compound, case, functional, remark, result
amorphous ternary oxide containing indium and gallium in a mole ratio of 1 to 1, "O atom (bonded to 2 In and 1 Ga at 1.95 to 2.18 Å), defect-free, quenched sample 5", HSE06 on r²SCAN geometries, such values missed their lab check; a learned potential made the glass, oxygen-17 quadrupolar coupling C_Q 2.00 MHz
"amorphous multicomponent oxide with In, Ga and Zn cations in a mole ratio of 2:1:3", "O atom (bonded to 2 Ga and 1 Zn; 3.30 Å from the defect) at interstitial H (charge +1; as a hydroxyl; nearest metals Zn at 2.6 Å, Ga at 2.8 Å, In at 2.8 Å, In at 2.8 Å and Ga at 2.9 Å)", DFT-r2SCAN, such values missed their lab check; a learned potential made the glass; includes a lasting rearrangement of the glass, oxygen-17 quadrupolar coupling C_Q 4.02 MHz; electric field gradient asymmetry parameter 0.87
amorphous ternary oxide containing gallium and zinc in a mole ratio of 5 to 1, "O atom (bonded to 3 Ga at 1.91 to 2.09 Å), defect-free, quenched sample 8", HSE06 on r²SCAN geometries, such values missed their lab check; a learned potential made the glass, oxygen-17 quadrupolar coupling C_Q 2.63 MHz
amorphous ternary oxide containing gallium and zinc in a mole ratio of 2 to 1, "O atom (bonded to 2 Ga and 2 Zn; 2.42 Å from the defect) at interstitial H (charge -1; as H on metal; nearest metals Ga at 1.7 Å, Zn at 1.8 Å, Ga at 2.2 Å, Zn at 3.0 Å and Ga at 3.1 Å)", DFT-r2SCAN, such values missed their lab check; a learned potential made the glass; usually not the lowest form at this charge, oxygen-17 quadrupolar coupling C_Q -2.89 MHz; electric field gradient asymmetry parameter 0.37
"amorphous multicomponent oxide with In, Ga and Zn cations in a mole ratio of 1:4:1", "O atom (bonded to 2 In and 1 Ga; 2.52 Å from the defect) at an O vacancy (charge +2; the missing O was bonded to 1 In and 2 Ga; nearest metals In at 1.8 Å, Ga at 2.2 Å, Ga at 2.5 Å, In at 3.2 Å and Ga at 3.5 Å)", HSE06 on r²SCAN geometries, such values missed their lab check; a learned potential made the glass; includes a lasting rearrangement of the glass, oxygen-17 quadrupolar coupling C_Q 7.16 MHz
"amorphous multicomponent oxide with In, Ga and Zn cations in a mole ratio of 3:2:1", "O atom (bonded to 3 In and 1 Ga; 2.91 Å from the defect) at an O vacancy (charge +2; the missing O was bonded to 3 In and 1 Ga; nearest metals In at 2.3 Å, In at 2.4 Å, Ga at 2.4 Å, In at 2.5 Å and Ga at 3.7 Å)", LAK on r²SCAN geometries, "such values missed their lab check; a learned potential made the glass; the sign means little, as η is near 1", oxygen-17 quadrupolar coupling C_Q 1.21 MHz
amorphous ternary oxide containing indium and gallium in a mole ratio of 1 to 2, "O atom (bonded to 3 Ga at 1.84 to 2.10 Å), defect-free, quenched sample 5", HSE06 on r²SCAN geometries, such values missed their lab check; a learned potential made the glass, oxygen-17 quadrupolar coupling C_Q 5.32 MHz
amorphous ternary oxide containing indium and gallium in a mole ratio of 2 to 1, "O atom (bonded to 2 In and 1 Ga at 1.83 to 2.18 Å), defect-free, quenched sample 6", DFT-r2SCAN, such values missed their lab check; a learned potential made the glass, oxygen-17 quadrupolar coupling C_Q 5.29 MHz; electric field gradient asymmetry parameter 0.36
"amorphous multicomponent oxide with In, Ga and Zn cations in a mole ratio of 4:1:1", "O atom (neighbours In at 2.01 Å (which has 5 O), In at 2.05 Å (6 O), In at 2.24 Å (5 O); 3.49 Å from the defect) at an O vacancy holding one H (charge -1; as H on metal; the missing O was bonded to 3 In; nearest metals In at 2.0 Å, In at 2.1 Å, In at 2.3 Å, In at 3.1 Å and In at 3.3 Å)", LAK on r²SCAN geometries, "such values missed their lab check; a learned potential made the glass; metals trap two of the electrons, and in HSE06 such forms are almost never as stable as charge +1; includes a lasting rearrangement of the glass", oxygen-17 quadrupolar coupling C_Q -4.99 MHz; electric field gradient asymmetry parameter 0.73
amorphous ternary oxide containing indium and zinc in a mole ratio of 5 to 1, "O atom (bonded to 3 In; 2.88 Å from the defect) at interstitial H (charge -1; as a hydroxyl; nearest metals In at 2.7 Å, In at 2.7 Å, In at 2.9 Å, In at 3.3 Å and In at 3.3 Å)", DFT-r2SCAN, "such values missed their lab check; a learned potential made the glass; metals trap two of the electrons, and in HSE06 such forms are almost never as stable as charge +1; includes a lasting rearrangement of the glass", oxygen-17 quadrupolar coupling C_Q 3.43 MHz; electric field gradient asymmetry parameter 0.02
amorphous In-Zn oxide (In:Zn = 1:1), "O atom (bonded to 3 In; 2.43 Å from the defect) at an O vacancy (charge +2; the missing O was bonded to 4 In; nearest metals In at 2.6 Å, In at 2.7 Å, In at 2.7 Å, In at 2.8 Å and Zn at 3.4 Å)", LAK on r²SCAN geometries, "such values missed their lab check; a learned potential made the glass; includes a lasting rearrangement of the glass; the sign means little, as η is near 1", oxygen-17 quadrupolar coupling C_Q 5.22 MHz
"amorphous multicomponent oxide with In, Ga and Zn cations in a mole ratio of 2:1:2", "O atom (bonded to 1 In and 2 Zn; 3.96 Å from the defect) at interstitial H (charge -1; as a hydroxyl; nearest metals Zn at 2.4 Å, In at 2.5 Å, Zn at 2.7 Å, In at 2.9 Å and In at 3.0 Å)", HSE06 on r²SCAN geometries, "such values missed their lab check; a learned potential made the glass; it may ionize in a larger cell; metals trap two of the electrons, and in HSE06 such forms are almost never as stable as charge +1", oxygen-17 quadrupolar coupling C_Q 5.40 MHz
amorphous InGaZnO4 (cooled at 3 K/ps), "O atom (bonded to 2 In and 1 Zn; 3.49 Å from the defect) at an O vacancy with one H 3.4 Å away (charge -1; as H on metal; the missing O was bonded to 2 Ga and 2 Zn; the metals nearest to the vacant site are Zn at 1.3 Å, Zn at 1.6 Å, Ga at 2.3 Å, In at 2.8 Å and Ga at 3.2 Å)", DFT-r2SCAN, "such values missed their lab check; a learned potential made the glass; it may ionize in a larger cell; metals trap two of the electrons, and in HSE06 such forms are almost never as stable as charge +1", oxygen-17 quadrupolar coupling C_Q 6.33 MHz; electric field gradient asymmetry parameter 0.43
amorphous ternary oxide containing indium and zinc in a mole ratio of 2 to 1, "O atom (bonded to 2 In and 2 Zn; 2.57 Å from the defect) at an O vacancy holding two H (charge +2; as one H on metal and a hydroxyl; the missing O was bonded to 4 In; nearest metals In at 2.1 Å, In at 2.3 Å, In at 2.3 Å, In at 2.7 Å and Zn at 3.7 Å)", HSE06 on r²SCAN geometries, such values missed their lab check; a learned potential made the glass, oxygen-17 quadrupolar coupling C_Q 3.70 MHz
"amorphous multicomponent oxide with In, Ga and Zn cations in a mole ratio of 5:1:6", "O atom (bonded to 2 In and 1 Zn at 1.93 to 2.13 Å), defect-free, quenched sample 5", DFT-r2SCAN, such values missed their lab check; a learned potential made the glass, oxygen-17 quadrupolar coupling C_Q 2.91 MHz; electric field gradient asymmetry parameter 0.69
"amorphous multicomponent oxide with In, Ga and Zn cations in a mole ratio of 1:1:2", "O atom (bonded to 2 In and 2 Zn; 2.94 Å from the defect) at an O vacancy holding two H (charge 0; as two H on metals; the missing O was bonded to 2 In and 2 Zn; nearest metals Zn at 1.8 Å, In at 2.2 Å, In at 2.4 Å, Zn at 2.6 Å and Ga at 3.3 Å)", DFT-r2SCAN, such values missed their lab check; a learned potential made the glass, oxygen-17 quadrupolar coupling C_Q 2.81 MHz; electric field gradient asymmetry parameter 0.42
amorphous In-Ga oxide (In:Ga = 1:5), "O atom (bonded to 1 In and 2 Ga; 3.68 Å from the defect) at an O vacancy (charge +2; the missing O was bonded to 3 Ga; nearest metals Ga at 2.1 Å, Ga at 2.3 Å, Ga at 2.7 Å, Ga at 2.7 Å and Ga at 3.8 Å)", HSE06 on r²SCAN geometries, such values missed their lab check; a learned potential made the glass, oxygen-17 quadrupolar coupling C_Q -4.60 MHz
amorphous ternary oxide containing indium and zinc in a mole ratio of 1 to 2, "O atom (bonded to 1 In and 2 Zn; 3.77 Å from the defect) at interstitial H (charge +1; as a hydroxyl; nearest metals Zn at 2.4 Å, Zn at 2.5 Å, In at 2.7 Å, In at 2.7 Å and Zn at 3.0 Å)", DFT-r2SCAN, such values missed their lab check; a learned potential made the glass, oxygen-17 quadrupolar coupling C_Q 5.16 MHz; electric field gradient asymmetry parameter 0.34
amorphous In-Ga-Zn oxide (In:Ga:Zn = 3:1:2), "O atom (bonded to 1 In and 3 Zn; 3.17 Å from the defect) at an O vacancy (charge 0; the missing O was bonded to 1 In and 2 Zn; nearest metals Zn at 1.7 Å, Zn at 1.8 Å, In at 1.8 Å, In at 3.2 Å and Ga at 3.5 Å)", LAK on r²SCAN geometries, such values missed their lab check; a learned potential made the glass, oxygen-17 quadrupolar coupling C_Q 2.87 MHz
amorphous ternary oxide containing gallium and zinc in a mole ratio of 1 to 2, "O atom (bonded to 2 Ga and 2 Zn at 1.87 to 2.25 Å), defect-free, quenched sample 7", DFT-r2SCAN, such values missed their lab check; a learned potential made the glass, oxygen-17 quadrupolar coupling C_Q -3.98 MHz; electric field gradient asymmetry parameter 0.58
amorphous In-Ga-Zn oxide (In:Ga:Zn = 2:3:1), "O atom (bonded to 2 In and 1 Ga; 2.79 Å from the defect) at an O vacancy (charge 0; the missing O was bonded to 2 Ga and 1 Zn; nearest metals Ga at 1.5 Å, Zn at 1.8 Å, In at 2.5 Å, Ga at 3.0 Å and Zn at 3.2 Å)", HSE06 on r²SCAN geometries, such values missed their lab check; a learned potential made the glass, oxygen-17 quadrupolar coupling C_Q 6.57 MHz
amorphous ternary oxide containing gallium and zinc in a mole ratio of 1 to 1, "O atom (bonded to 2 Ga and 1 Zn; 2.90 Å from the defect) at an O vacancy (charge +2; the missing O was bonded to 2 Ga and 1 Zn; nearest metals Zn at 2.5 Å, Ga at 2.9 Å, Ga at 2.9 Å, Zn at 2.9 Å and Ga at 3.1 Å)", LAK on r²SCAN geometries, such values missed their lab check; a learned potential made the glass; includes a lasting rearrangement of the glass, oxygen-17 quadrupolar coupling C_Q 4.32 MHz
"amorphous multicomponent oxide with In, Ga and Zn cations in a mole ratio of 1:2:1", "O atom (bonded to 2 Ga and 1 Zn; 3.55 Å from the defect) at interstitial H (charge -1; as H on metal; nearest metals Zn at 1.6 Å, Zn at 1.8 Å, Zn at 2.9 Å, In at 3.3 Å and Ga at 3.5 Å)", LAK on r²SCAN geometries, such values missed their lab check; a learned potential made the glass; usually not the lowest form at this charge; includes a lasting rearrangement of the glass, oxygen-17 quadrupolar coupling C_Q 3.72 MHz
amorphous Ga2O3, "O atom (bonded to 4 Ga; to 3 Ga without the defect; 3.15 Å from the defect) at an O vacancy holding two H (charge +2; as one H on metal and a hydroxyl; the missing O was bonded to 3 Ga; nearest metals Ga at 1.9 Å, Ga at 2.3 Å, Ga at 2.5 Å, Ga at 2.7 Å and Ga at 2.9 Å)", HSE06 on r²SCAN geometries, such values missed their lab check; a learned potential made the glass, oxygen-17 quadrupolar coupling C_Q -2.01 MHz
"amorphous multicomponent oxide with In, Ga and Zn cations in a mole ratio of 10:1:1", "O atom (bonded to 3 In and 1 Zn; 2.86 Å from the defect) at an O vacancy with one H 3.6 Å away (charge -1; as H on metal; the missing O was bonded to 3 In and 1 Zn; the metals nearest to the vacant site are In at 1.7 Å, In at 2.0 Å, In at 2.3 Å, In at 3.5 Å and In at 3.9 Å)", LAK on r²SCAN geometries, "such values missed their lab check; a learned potential made the glass; it may ionize in a larger cell; metals trap two of the electrons, and in HSE06 such forms are almost never as stable as charge +1", oxygen-17 quadrupolar coupling C_Q 1.92 MHz
amorphous In-Zn oxide (In:Zn = 1:5), "O atom (bonded to 4 Zn; 3.61 Å from the defect) at an O vacancy (charge 0; the missing O was bonded to 4 Zn; nearest metals Zn at 1.7 Å, Zn at 1.8 Å, Zn at 1.9 Å, Zn at 2.1 Å and Zn at 3.2 Å)", LAK on r²SCAN geometries, such values missed their lab check; a learned potential made the glass; it may ionize in a larger cell, oxygen-17 quadrupolar coupling C_Q 2.33 MHz
"amorphous multicomponent oxide with In, Ga and Zn cations in a mole ratio of 3:1:1", "O atom (bonded to 4 In; 3.53 Å from the defect) at an O vacancy (charge +2; the missing O was bonded to 4 In; nearest metals In at 2.2 Å, In at 2.5 Å, In at 2.6 Å, In at 2.7 Å and In at 3.1 Å)", LAK on r²SCAN geometries, "such values missed their lab check; a learned potential made the glass; the sign means little, as η is near 1", oxygen-17 quadrupolar coupling C_Q 3.12 MHz
amorphous ternary oxide containing indium and gallium in a mole ratio of 3 to 1, "O atom (bonded to 3 In and 1 Ga; 3.09 Å from the defect) at an O vacancy (charge 0; the missing O was bonded to 2 In and 2 Ga; nearest metals Ga at 1.7 Å, In at 2.3 Å, Ga at 2.4 Å, In at 2.5 Å and Ga at 3.5 Å)", LAK on r²SCAN geometries, such values missed their lab check; a learned potential made the glass; the structure isn't a minimum in HSE06; it may ionize in a larger cell, oxygen-17 quadrupolar coupling C_Q 2.78 MHz
amorphous ternary oxide containing indium and zinc in a mole ratio of 1 to 3, "O atom (bonded to 4 Zn; 2.77 Å from the defect) at interstitial H (charge -1; as H on metal; nearest metals Zn at 1.6 Å, Zn at 1.9 Å, In at 2.2 Å, Zn at 3.0 Å and Zn at 3.1 Å)", DFT-r2SCAN, such values missed their lab check; a learned potential made the glass; usually not the lowest form at this charge, oxygen-17 quadrupolar coupling C_Q 1.69 MHz; electric field gradient asymmetry parameter 0.59
"amorphous multicomponent oxide with In, Ga and Zn cations in a mole ratio of 5:1:3", "O atom (neighbours Zn at 1.98 Å (which has 5 O), In at 2.13 Å (6 O), In at 2.20 Å (4 O), In at 2.23 Å (6 O); 3.9 Å from the defect) at an O vacancy holding one H (charge -1; as H on metal; the missing O was bonded to 4 In; nearest metals In at 1.8 Å, In at 1.9 Å, In at 2.1 Å, In at 2.8 Å and Ga at 3.7 Å)", LAK on r²SCAN geometries, "such values missed their lab check; a learned potential made the glass; it may ionize in a larger cell; metals trap two of the electrons, and in HSE06 such forms are almost never as stable as charge +1; the sign means little, as η is near 1", oxygen-17 quadrupolar coupling C_Q 2.95 MHz; electric field gradient asymmetry parameter 0.98
amorphous ternary oxide containing gallium and zinc in a mole ratio of 1 to 5, "O atom (bonded to 1 Ga and 2 Zn; 2.10 Å from the defect) at interstitial H (charge -1; as a hydroxyl; nearest metals Zn at 2.3 Å, Zn at 2.5 Å, Zn at 2.8 Å, Zn at 3.0 Å and Zn at 3.4 Å)", LAK on r²SCAN geometries, "such values missed their lab check; a learned potential made the glass; metals trap two of the electrons, and in HSE06 such forms are almost never as stable as charge +1; includes a lasting rearrangement of the glass", oxygen-17 quadrupolar coupling C_Q 4.42 MHz
"amorphous multicomponent oxide with In, Ga and Zn cations in a mole ratio of 1:3:6", "O atom (bonded to 2 Ga and 1 Zn; 3.78 Å from the defect) at interstitial H (charge +1; as a hydroxyl; nearest metals Ga at 2.4 Å, Ga at 2.5 Å, Zn at 2.8 Å, In at 3.4 Å and Zn at 3.5 Å)", DFT-r2SCAN, such values missed their lab check; a learned potential made the glass, oxygen-17 quadrupolar coupling C_Q 5.39 MHz; electric field gradient asymmetry parameter 0.77